crystal; space group; theory; electron effective mass [mₑ]
trigonal K₃H₂I; P3̄m1; r²SCAN+rVV10; 0.58
monoclinic SbO₂F; C2/c; r2SCAN meta-GGA; 0.53
Pb2V3O9; Cc; r²SCAN+U; 3.80
monoclinic Rb₆H₂ICl₃; C2/m; r²SCAN+rVV10; 0.87